formula  symmetry  system  theory  remark  result
gas-phase ligand exchange TaH3Cp2 + AlH3 → TaH4Cp + AlH2Cp  -  -  PW6B95-D3(BJ)//ωB97X-D3(BJ)  not checked against measurements; part of the path wasn't followed, so the barrier may be higher  enthalpy of the singlet transition state for step 1 of 2 relative to the separated reactants at 298 K 24.3 kJ/mol
the reaction Ru(C6H6)(tmm)* → Ru(tmm)* + C6H6* on Ru(0001) precovered with 7.5 CO per nm²  -  1.59 nm² cell, tmm: trimethylenemethane  harmonic transition-state theory on RPBE//rev-vdW-DF2  DFT didn't follow the whole path; may be too fast, as any rise to the separated fragments isn't counted; the reactant is unbound in this method, so this means little  log10(k$_{1}$/s⁻¹), forward step, T = 200 °C 2.7; log10(k$_{1}$/s⁻¹), forward step, T = 300 °C 4.4; log10(k$_{1}$/s⁻¹), forward step, T = 400 °C 5.7
vanadium carbide (VC)  Fm-3m  interstitial B atom, P_B$_{2}$H$_{6}$ = P_H$_{2}$ = 1 bar, solid solution only, compounds not considered  PBEsol on rescaled r2SCAN geometries  not checked against measurements; run without spin, though r2SCAN would give the crystal moments  log10 of the boron solubility (atoms per host atom) at 100 °C -14.8; log10 of the boron solubility (atoms per host atom) at 400 °C -6.0
amorphous indium gallium zinc oxide with an atomic ratio of In:Ga:Zn = 10:1:1  -  In atom (bonded to 5 O at 2.05 to 2.24 Å), defect-free quenched configuration #6  DFT-r2SCAN  such values missed their lab check, which had only other elements; a learned potential made the glass  nuclear quadrupole interaction constant C_Q(¹¹⁵In) -134 MHz; electric-field-gradient (EFG) asymmetry η 0.79
Si(111):H (one H per top Si atom) after exchange of 7.8 H per nm² for Br  -  one impact of a neutral 25 eV Ar atom, normal incidence at 0 K, aimed 0.1 Å off the highest Si, the path missing an Br 2.2 Å above the top by 0.10 Å and a top-level Si by 0.10 Å, when the force on the projectile is largest  RPBE on r2SCAN geometries  not checked against measurements; one trajectory, not a mean  P.E. w.r.t. the resting slab and a non-interacting projectile 17.95 eV
clean Ir(111)  -  ordered monolayer of the phosphonic acid C11H25O3P (R-PO(OH)2 → RPO3H* + ½ H2, R = undecyl), molecules packed at 5.24 per nm², 1 to a cell  r2SCAN+rVV10 on rev-vdW-DF2 geometries  not checked against measurements; a thicker slab probably binds a little more strongly  reaction energy per molecule relative to the uncoated surface and gas-phase molecules (negative = favorable) -2.30 eV
InAlP$_{2}$  P-4m2  Sc dopant on an In site  DFT-HSE06  -  nearest-neighbor Sc-P distance (charge state 0) 2.53 angstrom; magnitude of the Sc displacement from its lattice site for defect charge 0 0.01 angstrom
bare ZnS(110) of the F4̄3m zinc-blende polymorph  -  etch step CHF3(g) → CHF2 (on 1 S) + F (on 1 Zn) (CHF3 breaking its C-F bond), 1.22 nm² surface cell  transition-state theory on RPBE//r2SCAN+rVV10  not checked against measurements  common logarithm of the reaction frequency per free site in s⁻¹ at 25 °C, gas supplied at 1 Torr -32.6; common logarithm of the reaction frequency per free site in s⁻¹ at 250 °C, gas supplied at 1 Torr -17.9; common logarithm of the reaction frequency per free site in s⁻¹ at 600 °C, gas supplied at 1 Torr -9.8
amorphous Ga-Zn mixed oxide with a molar Ga-to-Zn ratio of 1:1  -  Ga atom (bonded to 5 O; 3.48 Å from the defect) at interstitial H (charge -1; as H on metal; nearest metals Ga at 1.6 Å, Zn at 2.2 Å, Ga at 2.5 Å, Zn at 2.9 Å and Zn at 3.0 Å)  DFT-r2SCAN  not checked against measurements; a learned potential made the glass; usually not the lowest form at this charge; without the cell's charged background, about 0.2 eV higher per unit of positive charge; with the core hole its sign may differ  initial-state Ga 1s core-level shift (CLS) from the mean Ga binding energy in the defect-free film 0.17 eV; Ga 1s binding energy shift in the initial-state approximation, relative to the same atom without the defect 0.09 eV
shorted capacitor of polar (Pca21) Hf0.5Zr0.5O2 (001) on Ti-ended TiN(111) and under Pd(111)  -  8 cation planes thick, ordered alloy, rock-salt TiN and fcc Pd strained to fit the film, abrupt single-domain model, polarization counted from cubic fluorite, at the top electrode  LDA on r2SCAN+rVV10 geometries  the same calculation in r2SCAN+rVV10 missed its lab check; the top electrode is strained by up to 5.4%; includes any change in the interface's bonding  ferroelectric modulation of the electron barrier height (polarisation away from minus towards the electrode) -1.20 eV
amorphous Ga-Zn mixed oxide with a molar Ga-to-Zn ratio of 1:5  -  Zn atom (bonded to 4 O at 1.90 to 2.03 Å) (the lower in coupling of 2 such), defect-free quenched configuration #4  HSE06 on r2SCAN geometries  such values missed their lab check; a learned potential made the glass; the sign means little, as η is near 1  ⁶⁷Zn NMR quadrupolar coupling parameter C_Q -22.9 MHz
4H-silicon carbide  -  W dopant on a C site, 4H crystal, +2 charged defect, W relaxes away from the C h-site, interstitial-like with an adjacent vacancy, no scattering by free electrons or holes, direction-averaged  r2SCAN + T-matrix and Boltzmann transport  this method missed its lab check on dopants that give free carriers; the defect's scattering is probably a little low  threshold defect concentration (10% decrease in lattice thermal conductivity κ$_{lat}$, 300 K) 6.8e+17 cm⁻³; threshold defect concentration (50% decrease in lattice thermal conductivity κ$_{lat}$, 300 K) 1.2e+19 cm⁻³
AlN(10-10), with one OH on each top Al and one H on each top N  -  surface O atom (bonded to H and Al, and to Hf of the adsorbate; accepting an H bond from N, donating an H bond to O; level with the adsorbate-free surface's top heavy atom) beside reacted Hf(NMe2)4 (split into C6H18HfN3 (on O) and C2H7N (with H from the slab, with no bond to the surface)), coverage 1.08 per nm²  r2SCAN ΔSCF on r2SCAN+rVV10 geometries  its lab check passed, but had no case like this; the surface is metastable, as it has a lower form; other products may be lower  O 1s BE (vs. E$_{vac}$ of the adsorbate-free surface, one-point calibration to experiment) 536.58 eV
amorphous In-Ga-Zn oxide (In:Ga:Zn = 3:1:1)  -  In atom (bonded to 6 O and 1 H; to 6 O without the defect; 2.11 Å from the defect) at an O vacancy with one H 2.8 Å away (charge -1; as H on metal; the missing O was bonded to 3 In; the metals nearest to the vacant site are In at 1.6 Å, In at 1.8 Å, In at 2.3 Å, In at 3.2 Å and Ga at 3.6 Å)  DFT-r2SCAN  not checked against measurements; a learned potential made the glass; it may ionize in a larger cell; metals trap two of the electrons, and in HSE06 such forms are almost never as stable as charge +1; without the cell's charged background, about 0.2 eV higher per unit of positive charge; with the core hole its sign may differ  initial-state In 1s core-level shift (CLS) from the mean In binding energy in the defect-free film -0.22 eV; In 1s binding energy shift in the initial-state approximation, relative to the same atom without the defect -0.01 eV
the gas-phase ligand exchange WOF4 + In(CH3)3 → WO(CH3)F3 + In(CH3)2F  -  -  CCSD(T)//ωB97X-D3(BJ)  not checked against measurements  ΔH$_{rxn}$ at 298 K 18.0 kJ/mol
amorphous Ga-Zn mixed oxide with a molar Ga-to-Zn ratio of 2:1  -  Zn atom (bonded to 4 O; 3.98 Å from the defect) at an O vacancy with one H 3.5 Å away (charge -1; as H on metal; the missing O was bonded to 2 Ga and 1 Zn; the metals nearest to the vacant site are Ga at 1.3 Å, Ga at 1.8 Å, Zn at 2.1 Å, Ga at 3.2 Å and Ga at 3.5 Å)  DFT-r2SCAN  such values missed their lab check; a learned potential made the glass; metals trap two of the electrons  ⁶⁷Zn NMR quadrupolar coupling parameter C_Q 36.7 MHz; electric-field-gradient (EFG) asymmetry η 0.38
amorphous indium gallium zinc oxide with an atomic ratio of In:Ga:Zn = 1:3:6  -  Zn atom (bonded to 4 O; 2.39 Å from the defect) at interstitial H (charge +1; as a hydroxyl; nearest metals Zn at 2.4 Å, Zn at 2.4 Å, Zn at 2.6 Å, Ga at 2.8 Å and Zn at 2.8 Å)  HSE06 on r2SCAN geometries  such values missed their lab check; a learned potential made the glass; includes a lasting rearrangement of the glass  ⁶⁷Zn NMR quadrupolar coupling parameter C_Q -29.5 MHz
3C-gallium phosphide  -  H–vacancy defect pair (H$_\text{i}$–Vac$_\text{P}$), charge 0, C2v symmetry, local vibrational mode: the 3rd highest of 3, a bend or wag of H across its bonds to Ga and Ga  DFT-r2SCAN  the cell may be too small; may depend on the cell's size and k-points  deuterium isotopic shift Δν in the harmonic approximation (D substituted for the defect H) -202.2 cm⁻¹; harmonic isotopic frequency ratio ω_H/ω$_{D}$ (D substituted for the H atom of the defect) 1.396
amorphous indium gallium zinc oxide with an atomic ratio of In:Ga:Zn = 1:1:2  -  metal with a share of the trapped electrons at an O vacancy (charge 0)  DFT-r2SCAN  such values missed their lab check; a learned potential made the glass; some sites include a lasting rearrangement of the glass  mean abs(C_Q) of ⁷¹Ga for 22 sites with Ga as that atom 18.6 MHz; absolute ⁷¹Ga C_Q (lowest of 22 sites where that metal is Ga) 7.0 MHz; highest gallium-71 quadrupolar coupling magnitude C_Q across 22 sites where the atom is gallium 53.8 MHz; 1σ dispersion of the absolute quadrupole coupling constant C_Q of gallium-71 over 22 sites occupied by gallium 9.6 MHz
the reaction SiH2I2* → SiHI2* + H* on Si-terminated IrSi(011) (axes b < a < c) precovered with 7.6 Si per nm²  -  1.57 nm² cell  RPBE//rev-vdW-DF2  not checked against measurements  ΔE$_{r}$ (each adsorbed species calculated separately) -1.67 eV
Ge(111), with one H on each top Ge atom  -  gain peak (mostly the umbrella of CH3 bonded to N) in the infrared difference spectrum (after less before, reacting groups only, field normal to the surface, 20 cm-1 line width) of the step Ge-H* + Hf(NMe2)4 → Ge-Hf(NMe2)3* + HNMe2, 1.2 nm² cell  r2SCAN+rVV10  the product may have lower forms  band position (harmonic approximation) 1420 cm⁻¹
H at the coherent Σ3 (112)[1-10] twin STGB of W (bcc)  -  at interstitial sites, 8.13 atoms nm⁻² of solute  LAK + Landauer transport  the same calculation in r2SCAN missed its lab check on pure metals' clean boundaries; may not be converged  Δγ$_{GB}$ (specific resistance change from the clean GB) 0.030 fΩ m²; RA product 1.13 fΩ m²; average electron reflection coefficient 45.3 %; Landauer conductance per unit cross-sectional area 0.4001 ×10¹⁵ S/m²
amorphous In-Zn mixed oxide with a molar In-to-Zn ratio of 1:1  -  In atom (with a share of the trapped electrons; neighbours O at 2.11, 2.22, 2.27 and 2.34 Å; nearest metal Zn at 2.57 Å; 1.97 Å from the defect) at an O vacancy with one H 2.0 Å away (charge -1; as H on metal; the missing O was bonded to 3 In and 1 Zn; the metals nearest to the vacant site are Zn at 1.5 Å, In at 2.0 Å, In at 2.3 Å, In at 2.8 Å and In at 3.0 Å)  HSE06 ΔSCF on r2SCAN geometries  not checked against measurements; a learned potential made the glass; it may ionize in a larger cell; metals trap two of the electrons, and in HSE06 such forms are almost never as stable as charge +1; without the cell's charged background, about 0.2 eV higher per unit of positive charge  In 3d core-level binding energy shift relative to the In average in the defect-free film -0.54 eV
surface step SiI$_{2}$N(C(CH$_{3}$)(NCH$_{3}$))(CH$_{3}$)* → SiIN(C(CH$_{3}$)(NCH$_{3}$))(CH$_{3}$)* + I* on the Ni/Si-terminated NiSi(010) surface (axes b < a < c)  -  -  RPBE//rev-vdW-DF2  -  reaction barrier measured from the adsorbed reactant 0.03 eV
dangling bond on an As atom back-bonded to two Ga atoms close to the As-terminated GaAs(001)/Al$_{2}$O$_{3}$ interface  -  0.7 Å into the GaAs from interface 1, the upper As-terminated (001) face of GaAs against Al2O3, total charge 0, reaction: among the atoms of As• + NH3, a step that breaks As-As, Al-N and N-H and forms As-N, As-H and Al-N  DFT-r2SCAN  one path at one site in one model; not checked against measurements  reaction energy (negative = exothermic) 0.75 eV
amorphous Ga-Zn oxide (Ga:Zn = 5:1)  -  O atom (bonded to 3 Ga; to 3 Ga and 1 Zn without the defect; 2.03 Å from the defect) at an O vacancy (charge 0; the missing O was bonded to 3 Ga; nearest metals Ga at 1.5 Å, Ga at 1.7 Å, Ga at 2.4 Å, Ga at 3.1 Å and Ga at 3.4 Å)  HSE06 on r2SCAN geometries  such values missed their lab check; a learned potential made the glass  C_Q(¹⁷O) 5.56 MHz
solid In(C9H15O2)3 (C9H15O2 has SMILES CCCCC(C(C)=O)=C(C)[O-])  -  molecular crystal, space group P-1, 2 formula units per primitive cell, hypothetical packing copied from the Co analogue  PBE0-D4//rev-vdW-DF2  the same calculation in rev-vdW-DF2 missed its lab check on differences between like compounds  energy of sublimation in the static-lattice approximation 165.3 kJ/mol; sublimation enthalpy at 298 K from the static energy with a −2RT correction 160.3 kJ/mol; D4 dispersion correction to the static sublimation energy 175.7 kJ/mol
clean InAs(001)(2×4)-β2  -  neutral Ga atom on In's site, 2.96 nm² surface cell  r2SCAN+rVV10  -  mean length of the Ga atom's bonds to the host (in the second atomic layer (a fourfold site)) 2.52 Å; mean length of the Ga atom's bonds to the host (in the second atomic layer (a threefold site)) 2.44 Å; fourth-layer mean Ga–host bond length 2.47 angstrom; average Ga–host bond length for Ga in the sixth atomic layer 2.47 angstrom
an O vacancy with added H near the interface of amorphous HfO2 on amorphous SiO2  -  5.5 Å into the amorphous SiO2 from interface 1  DFT-HSE06  one site in one model; not checked against measurements  E$_{b}$ (positive if bound) vs. interstitial H 4.0 Å into amorphous SiO$_{2}$, E$_{F}$ at mid-gap of amorphous HfO$_{2}$ 0.19 eV
rutile TiO$_{2}$ with 2 Ti replaced by W, plus 1 Ti vacancy, per 16 formula units  -  lowest arrangement found, stress-free, space group Fmmm, the ideal rutile cell's axes a ≤ b, single domain at 0 K and fixed strain  r2SCAN+rVV10 with PBEsol's Born charges and ε∞  this method missed its lab check; functionals disagree on whether it's polar; undoped rutile TiO2 comes out much too soft  mean static relative permittivity 258; ε$_{a}$(0) 192; static κ along the b axis 192; static permittivity parallel to the c axis 391
amorphous In-Ga mixed oxide with a molar In-to-Ga ratio of 1:5  -  O atom (bonded to 2 Ga; 2.85 Å from the defect) at an O vacancy holding one H (charge +1; as H on metal; the missing O was bonded to 1 In and 2 Ga; nearest metals Ga at 1.7 Å, Ga at 1.8 Å, In at 2.6 Å, Ga at 3.3 Å and In at 3.7 Å)  LAK on r2SCAN geometries  such values missed their lab check; a learned potential made the glass  C_Q(¹⁷O) -6.17 MHz
hydroxylated m-HfO$_{2}$(-111) with terminal and bridging OH coverages of 2.3 and 2.3 nm⁻²  -  surface O atom (bonded to Hf, and to Si of the adsorbate; accepting an H bond from O; level with the adsorbate-free surface's top heavy atom) beside the adsorbed product of the step O-H* + SiH2(NEt2)2 → O-SiH2(NEt2)* + HNEt2, adsorbed at a surface density of 0.76 × 10¹⁴ per cm²  r2SCAN ΔSCF on r2SCAN+rVV10 geometries  its lab check passed, but had no case like this; the product may have lower forms  O 1s BE (vs. E$_{vac}$ of the adsorbate-free surface, one-point calibration to experiment) 535.61 eV; O 1s chemical shift referenced to the substrate's own O 1s line 0.41 eV; O 1s initial-state shift vs. the substrate line -0.25 eV; O 1s core-level shift from the substrate line (final-state part only) 0.66 eV